Compound & Space group & System & Theory & Remark & Result \\
\hline
NZr & Fm$\bar{3}$m, #225 & solute Cd atoms, chemical potentials bounded by the elemental phases or spontaneous vacancy formation, competing compounds not considered & r²SCAN & this method missed its lab check & equilibrium activation energy of diffusion by Zr vacancies, from its most stable site (Zr-rich) 6.21 eV; equilibrium activation energy of diffusion by N vacancies, from its most stable site (Zr-rich) 5.38 eV; equilibrium activation energy of diffusion by Zr vacancies, from its most stable site (N-rich) 3.99 eV; equilibrium activation energy of diffusion by N vacancies, from its most stable site (N-rich) 12.03 eV \\
product complex of the gas-phase ligand exchange Ni(CH2CHCH2)Cp + SiCl(CH3)3 → NiCpCl + Si(CH2CHCH2)(CH3)3 & - & singlet state & r²SCAN-D4//ωB97X-D3(BJ) & not checked against measurements & enthalpy at 298 K relative to the separated reactants 12.5 kJ/mol \\
scandium- and molybdenum-codoped Hf$_{0.5}$Zr$_{0.5}$O$_{2}$, space group Pbcn (No. 60), cation-site fractions 12.5% Sc and 6.25% Mo & - & 0 GPa, Hf$_{13}$Zr$_{13}$Sc$_{4}$Mo$_{2}$O$_{64}$ quasirandom supercell, single configuration & HSE06 on r²SCAN+rVV10 geometries & not checked against measurements & theoretical band gap (counting any defect levels) 3.52 eV \\
Cu(P(CH3)3)Cp adsorbed on Al/Cu-terminated η2-CuAl(001) (axes b < c < a) & - & - & optB88-vdW//rev-vdW-DF2 & the same calculation in rev-vdW-DF2 missed its lab check & formation energy (against Cu(P(CH3)3)Cp(g)) -2.07 eV; formation energy (against Cu(s), CH4(g), PH3(g) and H2(g)) 5.63 eV \\
an O vacancy in amorphous In2O3 (in cells of 150 atoms) & - & 16 sampled sites that can trap electrons, Fermi level at the conduction band minimum & HSE06 & a learned potential made the glass; not checked against measurements & share of sites whose stable charge is +2 100 % \\
MoP & P$\bar{6}$m2, #187 & WC-type, (0001)[2$\bar{1}$$\bar{1}$0] shear, other stress components relaxed & r²SCAN & - & shear modulus (at small strain) 175 GPa \\
theta-Al$_{2}$O$_{3}$ & C2/m, #12 & defect pair of Ga substituting for Al and an O monovacancy, charge -1, spin 1/2, on the Al site with 4 O at a mean 1.77 Å and the O site with 3 Al at a mean 1.79 Å, about C1 symmetry, nucleus: O with 2 Al at 1.80 to 1.84 Å and 1 Ga at 1.91 Å, 4.36 Å from the atom with the most spin & r²SCAN on HSE06 geometries & - & quadrupole coupling eQVzz/h of ¹⁷O 2.49 MHz; net spin on the atom (in its Voronoi cell) 0.042 electrons \\
wurtzite-phase GaN(0001) capacitor with NbO$_{2}$-terminated SrNbO$_{3}$(001) top and bottom electrodes shorted together & - & 8 cation planes thick, cubic perovskite SrNbO3 strained to fit the film, single domain, planes counted from the interface that the polarization points away from & r²SCAN+rVV10 & not checked against measurements; an interface reacted & mean cation Bader charge in cation plane 1 1.59 e; mean cation Bader charge in cation plane 2 1.62 e; mean cation Bader charge in cation plane 3 1.62 e; mean cation Bader charge in cation plane 4 1.62 e; mean cation Bader charge in cation plane 5 1.62 e; mean cation Bader charge in cation plane 6 1.62 e \\
w-AlN & - & defect pair of B substituting for Al and a N monovacancy, net spin moment: 1 μB for charge +2, 0 μB for charge +1 & HSE06 & such energies were too low in their lab check & vertical emission energy if radiative (electron capture at charge +2) 2.95 eV; vertical photoionization energy (electron release from charge +1) 5.27 eV; vertical emission energy if radiative (hole capture at charge +1) 0.32 eV; vertical photoionization energy (hole release from charge +2) 2.64 eV \\
amorphous Ga-Zn-O with Ga:Zn = 5:1 & - & Ga atom (neighbours O at 1.88, 1.88 and 1.94 Å; H at 1.61 and 2.03 Å; nearest metal Ga at 3.00 Å; 1.61 Å from the defect) at an O vacancy holding two H (charge +1; as two H on metals; the missing O was bonded to 2 Ga and 1 Zn; nearest metals Ga at 1.8 Å, Ga at 2.2 Å, Zn at 2.3 Å, Ga at 2.9 Å and Ga at 3.2 Å) & LAK on r²SCAN geometries & a learned potential made the glass; the structure isn't a minimum in HSE06; this form is never the stable one in HSE06 & net s spin on the atom (in its PAW sphere) -0.010 electrons; net p spin on the atom (in its PAW sphere) -0.001 electrons; net d spin on the atom (in its PAW sphere) 0.021 electrons \\
insertion MoI$_{4}$(g) + SiCl$_{2}$(g) → Mo(SiCl$_{2}$I)I$_{3}$(g) & - & - & ωB97X-D3(BJ) & the bond is only partly broken in the product & reaction entropy at 298 K and 1 bar -162.3 J/(mol K); zero-point contribution to the reaction enthalpy 5.4 kJ/mol \\
CuCl(110) & - & reaction Cu(SMe2)2* + Cl* → Cu vacancy + CuCl(SMe2)2(g) at a top Cu atom (originally bonded to 3 Cl), 1.60 nm² cell & rev-vdW-DF2//r²SCAN+rVV10 & not checked against measurements; the whole slab distorted, so it may not be the real surface & desorption energy of the etch product 1.96 eV \\
amorphous In-Ga-Zn-O (In:Ga:Zn = 2:1:1) & - & In atom (bonded to 6 O; 3.66 Å from the defect) at an O vacancy (charge 0; the missing O was bonded to 2 In, 1 Ga and 1 Zn; nearest metals Ga at 2.2 Å, Zn at 2.2 Å, In at 2.3 Å, In at 2.6 Å and In at 3.0 Å) & r²SCAN & not checked against measurements; a learned potential made the glass; includes a lasting rearrangement of the glass; with the core hole its sign may differ & initial-state In 1s binding-energy shift (relative to its element's mean in the defect-free film) 0.03 eV; initial-state In 1s binding-energy shift (relative to the same atom without the defect) 0.32 eV \\
vacancy-compensated, anion-doped Pca2₁ HfO$_{2}$ with N on 3.12% of anion sites and 1.56% of O sites empty & - & (111) film strained 0% biaxially, Hf$_{32}$O$_{61}$N$_{2}$ model cell, polarization reversed uniformly by way of the tetragonal structure & r²SCAN & not checked against measurements & switching barrier 72.2 meV per formula unit; energy of the reversed state relative to the start, with the dopants left in place 14.0 meV per formula unit; spontaneous polarization (half the charge switched along c) 48.4 μC/cm² \\
amorphous Ga-Zn-O with Ga:Zn = 1:2 & - & O atom (neighbours Ga at 1.86 Å (which has 4 O), Zn at 2.01 Å (4 O), Zn at 2.01 Å (4 O), Zn at 2.18 Å (4 O); 2.73 Å from the defect) at an O vacancy (charge +2; the missing O was bonded to 4 Zn; nearest metals Zn at 2.1 Å, Zn at 2.4 Å, Zn at 2.5 Å, Zn at 2.9 Å and Ga at 3.0 Å), convolved with a 1 eV broadening function, energies calibrated on the observed peak of ZnO & LAK with a full core hole on r²SCAN geometries & not checked against measurements; a learned potential made the glass; includes a lasting rearrangement of the glass & peak cross-section of the O K-edge absorption (1st of 4 peaks) 1.01 Mb; peak cross-section of the O K-edge absorption (2nd of 4 peaks) 1.11 Mb; peak cross-section of the O K-edge absorption (3rd of 4 peaks) 0.42 Mb; peak cross-section of the O K-edge absorption (4th of 4 peaks) 0.35 Mb \\
monoclinic HfO$_{2}$ & - & defect pair of Sc substituting for Hf and Ta substituting for Hf, charge -1, spin 1/2, about C1 symmetry, nucleus: O with 3 Hf at 2.13 to 2.25 Å and 1 Ta at 2.18 Å, 2.18 Å from the atom with the most spin & r²SCAN on HSE06 geometries & in a test radical the isotropic part was over 25% off the all-electron value & isotropic ¹⁷O hyperfine coupling a -3.39 MHz; axial ¹⁷O hyperfine coupling b (A∥ = a + 2b) -4.16 MHz \\
ordered Hf$_{0.5}$Zr$_{0.5}$O$_{2}$ & Pc, #7 & defect pair of W substituting for Hf and an O monovacancy, polar orthorhombic phase, Hf and Zr in alternate (001) planes, charge 0, spin 1, on the O site with 2 Hf and 2 Zr at a mean 2.19 Å, about C1 symmetry, nucleus: Zr with 6 O at 2.07 to 2.21 Å, 3.33 Å from the atom with the most spin & DD-PBE0 on HSE06 geometries & - & net spin on the atom (in its Voronoi cell) -0.024 electrons \\
[Ba(H$_{2}$PO$_{4}$)(H$_{2}$O)$_{8}$]+ in water & - & capped square antiprismatic, singlet, ligand bound by 1 phosphoryl O, protonated at phosphoryl O ×2; ligand, in any protonation state: phosphate & ωB97M-V/SMD//B3LYP-D4 with no outer waters & - & HOMO energy -10.620 eV; LUMO energy (may be a diffuse state) 0.272 eV; continuum solvation energy -387.4 kJ/mol; dipole moment (about the center of mass) 20.82 D \\
reaction Ti(N(CH3)2)3(Cp)* → Ti(N(CH3)2)3* + (Cp)* on Si-terminated C54-TiSi2(111) precovered with 8.8 Cl per nm² & - & 1.82 nm² of surface per periodic cell & rev-vdW-DF2 & this method missed its lab check on clean surfaces' barriers; the surface itself rearranges; the layer rearranges into a lower form than its reference; an adsorbed state may be short-lived; counts from the reactant's rearranged layer; may include a further rebuilding of the surface; a lower path may have been missed & activation barrier from the adsorbed reactant 1.74 eV \\
amorphous In-Zn oxide (In:Zn = 1:2) & - & Zn atom (bonded to 4 O at 1.94 to 2.00 Å), defect-free, quenched sample 4 & HSE06 on r²SCAN geometries & such values missed their lab check; a learned potential made the glass & quadrupole coupling C_Q of ⁶⁷Zn 18.8 MHz \\
Q³ α-cristobalite SiO$_{2}$(101) surface (4.9 SiOH nm⁻²) & - & band of the O-H stretch of weakly hydrogen-bonded OH bonded to Si (the lower in wavenumber of 2 such; 2 modes per cell) at the reacting site before the step O-H* + HfI4 → O-HfI3* + HI, cell covering 1.6 square nanometres & r²SCAN+rVV10 & such values missed their lab check in r2SCAN+rVV10; rough for a hydrogen-bonded group & anharmonic wavenumber (Morse estimate) 3499 cm-1 \\
amorphous In-Ga-Zn oxide (In:Ga:Zn = 3:1:1) & - & O atom (bonded to 4 In; 3.99 Å from the defect) at an O vacancy holding one H (charge +1; as H on metal; the missing O was bonded to 2 In and 1 Ga; nearest metals Ga at 1.8 Å, In at 2.1 Å, In at 2.6 Å, In at 3.2 Å and In at 3.7 Å) & HSE06 on r²SCAN geometries & such values missed their lab check; a learned potential made the glass & quadrupole coupling C_Q of ¹⁷O 2.99 MHz \\
missing O atom near the interface of amorphous La$_{2}$O$_{3}$ with amorphous SiO$_{2}$ & - & at a depth of 0.3 Å in amorphous SiO$_{2}$ from interface 1 & TASK & one site in one model; shallow levels aren't counted & stable charge with the Fermi level at the VBM of amorphous La2O3 2 e; stable charge with the Fermi level at the CBM of amorphous La2O3 0.00 e \\
reaction CF* → C* + F* on Ru(0001) precovered with 3.9 CN per nm² & - & 1.02 nm² of surface per periodic cell & harmonic transition-state theory on RPBE//rev-vdW-DF2 & - & log10 of the forward rate constant in s⁻¹ (200 °C) -1.1; log10 of the forward rate constant in s⁻¹ (300 °C) 1.4; log10 of the forward rate constant in s⁻¹ (400 °C) 3.1; log10 of the backward rate constant in s⁻¹ (300 °C, per site at unit coverages) 3.9 \\
Si & Fd-3m & interstitial Pt at the Lomer edge dislocation, Burgers vector 1/2⟨110⟩, line along ⟨110⟩, glide plane (001), core structure: 5/7 ring, one defect per 15.4 Å of line & r²SCAN & the crystal between the cell's cores is strongly sheared & distance from Pt to its nearest atom (in the bulk, charge 0) 2.40 Å; Löwdin charge of Pt (in the bulk, charge 0) 0.32 e; relaxation volume (in the bulk, charge 0) 14.0 Å³ \\
Si$_{2}$H$_{6}$* dissociation to 2 SiH$_{3}$* on the Si termination of CoSi$_{2}$(111), precovered with 9.9 Cl per nm² & - & 1.12 nm² of surface per periodic cell & harmonic transition-state theory on RPBE//rev-vdW-DF2 & the layer has a lower arrangement that the search missed; the surface itself rearranges; the layer rearranges into a higher form than its reference, and a lower one may exist; may include a further rebuilding of the surface; no saddle, and the path may rise further & log10 of the reaction probability per collision from the gas (300 °C, if the layer doesn't block it) -45.6 \\
rock salt GaN with P on 2.08% of the anion sites & - & stress-free, Ga48PN47 cell & HSE06 on r²SCAN+rVV10 geometries & not checked against measurements & highest filled level relative to the wurtzite phase's (aligned at the anions) 0.14 eV; lowest empty level relative to the wurtzite phase's (aligned at the anions) -1.39 eV \\
Cu & Fm$\bar{3}$m, #225 & substitutional Zr-S pair (both on Cu sites), supercell size: 108 sites & RPBE on rescaled r²SCAN geometries & not checked against measurements; only an order of magnitude, with no vibrational entropy & log10 of the equilibrium pairing constant (the pairs' concentration over the product of the lone atoms', all per host atom, in dilute solution at 100 °C) 7.4; log10 of the equilibrium pairing constant (the pairs' concentration over the product of the lone atoms', all per host atom, in dilute solution at 400 °C) 4.6 \\
amorphous Ga-Zn-O with Ga:Zn = 2:1 & - & O atom (bonded to 2 Ga and 2 Zn at 1.83 to 2.22 Å), quenched structure 3, no defects & r²SCAN & such values missed their lab check; a learned potential made the glass; the sign means little, as η is near 1 & quadrupole coupling C_Q of ¹⁷O 2.71 MHz; field-gradient asymmetry η 1 \\
clean TiN(100) & - & Cl atom (in Cl3Si; bonded to Si, and to Ti of the surface; one of 2 alike) of the adsorbed product of the step SiCl3* → SiCl2* + Cl* (earlier: Si2Cl6 dissociates at its bond to SiCl3; SiCl3 = trichlorosilyl), 0.86 nm⁻² coverage & r²SCAN on r²SCAN+rVV10 geometries & the program warned about the relaxation's electronic state; the product may have lower forms & Bader charge of Cl (ground state) -0.74 e; Bader charge of Cl (with the core hole, counting its charge) -0.07 e; adsorbate's gain of Bader electrons with the core hole (which overstates the charge transfer) 0.53 \\
SiH4 adsorbed on Ru/Si-terminated CsCl-type RuSi(110) precovered with 2.1 tmm per nm² & - & 0.97 nm² cell, tmm: trimethylenemethane & rev-vdW-DF2 & it may split as it lands & net Bader charge on the adsorbate 0.04 e; work function change on adsorption -0.13 eV; highest harmonic wavenumber of the adsorbate 2113 cm-1 \\
the aqueous cleavage of the Si-O bond of Si(OSiH3)2(O⁻)-OSiH3 (a cluster model of SiO2 in an alkali) by HF with H3O⁺ & - & 3 further explicit waters, etchant at 1 mol/L, its parts already together, associative path & B3LYP-D4/C-PCM & this method missed its lab check & Gibbs energy rise at 25 °C (between the two points that set ωB97M-V's barrier) 58.8 kJ/mol \\